Computed values

TiV2Ga3 (Cmmm)
functional: DFT-r2SCAN
Debye temperature (elastic): 466.3 K